Simulation summary

## Cl adatom on Al/Co-terminated CoAl(110) with 14.3 Al per nm² preadsorbed, 0.91 nm² cell
rev-vdW-DF2 results
net Bader charge of the adsorbate: -0.82 e
ΔΦ_ads: 0.89 eV
highest adsorbate normal-mode frequency (harmonic approximation): 318 cm^-1

## IrCl3 on the Si-terminated IrSi(011) surface (axes b < a < c) with a precoverage of 12.7 H per nm², 1.57 nm² cell
rev-vdW-DF2 results
remark: it may split as it lands
net Bader charge of the adsorbate: -1.32 e
ΔΦ_ads: 0.67 eV
highest adsorbate normal-mode frequency (harmonic approximation): 347 cm^-1

## SiH2I2 adsorbed on Co/Si-terminated CoSi(100) precovered with 4.3 PF3 per nm², 1.17 nm² cell
rev-vdW-DF2 results
net Bader charge of the adsorbate: 0.23 e
ΔΦ_ads: -0.54 eV
highest adsorbate normal-mode frequency (harmonic approximation): 2259 cm^-1

## MeOH adsorbed on α-cristobalite SiO2(101) with 4.9 OCH3 per nm², coverage 0.61 per nm², intact
r²SCAN+rVV10 results
remark: distant slab atoms move, so it may depend on the cell's size
net Bader charge of the adsorbate: 0.00 e
adsorbate-induced shift of the vacuum level: 0.27 eV

## atomic H adsorbed on Ir(111) precovered with 1.9 (Cp) per nm², 1.61 nm² cell
rev-vdW-DF2 results
remark: the layer has a lower arrangement that the search missed
net Bader charge of the adsorbate: -0.11 e
ΔΦ_ads: 0.01 eV
highest adsorbate normal-mode frequency (harmonic approximation): 2084 cm^-1

## MoF6 adsorbed on Mo(110) precovered with 5.3 CO per nm², 1.12 nm² cell
rev-vdW-DF2 results
remark: the layer rearranges into a higher form than its reference, and a lower one may exist; an adsorbed state may be short-lived
net Bader charge of the adsorbate: -1.08 e
ΔΦ_ads: 0.49 eV
highest adsorbate normal-mode frequency (harmonic approximation): 676 cm^-1

## RhCl(CO)2 on the (111) surface of rhodium precovered with 15.9 zinc atoms per nm², 1.01 nm² cell
rev-vdW-DF2 results
remark: it may split as it lands
net Bader charge of the adsorbate: -0.80 e
ΔΦ_ads: 0.78 eV
highest adsorbate normal-mode frequency (harmonic approximation): 1994 cm^-1

## NF3 on clean Ni(111), coverage 1.20 per nm², intact
r²SCAN+rVV10 results
remark: at best metastable, as a reacted form is lower in r2SCAN+rVV10
net Bader charge of the adsorbate: -0.14 e
change in work function on adsorption (ΔΦ): -0.27 eV
absolute Hirshfeld spin moment of the adsorbate: 0.00 μ_B

## (CH3)3CNH2 adsorbed on Ru(0001) precovered with 1.9 chd per nm², 1.59 nm² cell, chd: 1,3-cyclohexadiene
rev-vdW-DF2 results
net Bader charge of the adsorbate: 0.06 e
ΔΦ_ads: -0.32 eV
highest adsorbate normal-mode frequency (harmonic approximation): 3316 cm^-1

## Hf(HF)NF adsorbate on the Hf/N-terminated HfN(100) facet
rev-vdW-DF2 results
remark: some starts fell apart, so it may be short-lived
net Bader charge of the adsorbate: -0.90 e
Δφ on adsorption at 1.03 nm² per adsorbate: 0.88 eV
highest adsorbate normal-mode frequency (harmonic approximation): 2749 cm^-1

## clean NiO(100) with adsorbed CO, coverage 0.73 per nm², intact
r²SCAN+rVV10 results
remark: no Hubbard U
net Bader charge of the adsorbate: -0.06 e
adsorbate-induced shift of the vacuum level: -0.03 eV
absolute Hirshfeld spin moment of the adsorbate: 0.02 μ_B

## Mo(CO)4 on the Mo/Si-terminated (110) surface of tetragonal MoSi2
rev-vdW-DF2 results
remark: a ligand is bound by another atom than usual
net Bader charge of the adsorbate: -1.46 e
Δφ on adsorption at 1.25 nm² per adsorbate: 0.68 eV
highest adsorbate normal-mode frequency (harmonic approximation): 1722 cm^-1

## CC(O)CHC(C)O adsorbed on Al/Cu-terminated η2-CuAl(001) (axes b < c < a)
rev-vdW-DF2 results
net Bader charge of the adsorbate: -4.33 e
Δφ on adsorption at 1.23 nm² per adsorbate: 0.48 eV
highest adsorbate normal-mode frequency (harmonic approximation): 3038 cm^-1

## HBr/C54-TiSi2(131) (Si/Ti-terminated, axis convention a < b < c)
rev-vdW-DF2 results
remark: some starts fell apart, so it may be short-lived
net Bader charge of the adsorbate: 0.00 e
Δφ on adsorption at 1.11 nm² per adsorbate: -0.41 eV

## MoO2Cl2 adsorbed on fluorinated bixbyite Y2O3(111), with 9.3 F per nm², coverage 0.52 per nm², intact
r²SCAN+rVV10 results
remark: one of several forms of this termination
net Bader charge of the adsorbate: -0.37 e
adsorbate-induced shift of the vacuum level: 0.69 eV

## NH3* on CsCl-structured RuSi(110), Ru/Si-terminated, precovered with 10.3 Si nm⁻², 0.97 nm² cell
rev-vdW-DF2 results
net Bader charge of the adsorbate: -0.05 e
ΔΦ_ads: -0.49 eV
highest adsorbate normal-mode frequency (harmonic approximation): 3382 cm^-1

## BF3 on clean Pt(111), coverage 0.94 per nm², intact
r²SCAN+rVV10 results
net Bader charge of the adsorbate: -0.05 e
change in work function on adsorption (ΔΦ): -0.07 eV

## SiH3/acac-covered CoSi2(111) (Si-terminated, 3.4 acac/nm²), 1.49 nm² cell, acac: acetylacetonate
rev-vdW-DF2 results
remark: the surface itself rearranges; the layer rearranges into a higher form than its reference, and a lower one may exist; the layer has a lower arrangement that the search missed
net Bader charge of the adsorbate: -0.27 e
ΔΦ_ads: -0.22 eV
highest adsorbate normal-mode frequency (harmonic approximation): 2164 cm^-1

## W(CO)6 on aminated m-HfO2(001) (3.8 bridging NH2 and 3.8 bridging OH per nm²), coverage 0.95 per nm², intact
r²SCAN+rVV10 results
remark: the surface is metastable, as it has a lower form; at best metastable, as a reacted form is lower in r2SCAN+rVV10
net Bader charge of the adsorbate: -0.03 e
adsorbate-induced shift of the vacuum level: -0.12 eV

## TaCp adsorbed on Si-terminated TaSi2(10-12) precovered with 11.8 Si per nm², 1.53 nm² cell
rev-vdW-DF2 results
net Bader charge of the adsorbate: 0.84 e
ΔΦ_ads: -0.42 eV
highest adsorbate normal-mode frequency (harmonic approximation): 3152 cm^-1

## adsorbed CH3CO on Al-terminated NiAl(100)
rev-vdW-DF2 results
net Bader charge of the adsorbate: -2.25 e
Δφ on adsorption at 1.0 nm² per adsorbate: -0.09 eV
highest adsorbate normal-mode frequency (harmonic approximation): 2981 cm^-1

## Al(CH3CH(CH2)CH3)3 adsorbed on Al-terminated RuAl(100) precovered with 1.9 CH3CH(CH2)CH3 per nm², 1.61 nm² cell
rev-vdW-DF2 results
net Bader charge of the adsorbate: -0.47 e
ΔΦ_ads: -0.19 eV
highest adsorbate normal-mode frequency (harmonic approximation): 3036 cm^-1

## adsorbed F on F-precovered (5.1 nm⁻²) Si-terminated PtSi(011) (cell axes ordered b < a < c), 1.58 nm² cell
rev-vdW-DF2 results
remark: the surface itself rearranges
net Bader charge of the adsorbate: -0.84 e
ΔΦ_ads: 0.05 eV
highest adsorbate normal-mode frequency (harmonic approximation): 675 cm^-1

## SiH3Cl* on Ni/Si-terminated NiSi(111) precovered with 2.6 PF3/nm², 1.16 nm² cell
rev-vdW-DF2 results
remark: an adsorbed state may be short-lived
net Bader charge of the adsorbate: 0.03 e
ΔΦ_ads: -0.19 eV
highest adsorbate normal-mode frequency (harmonic approximation): 2212 cm^-1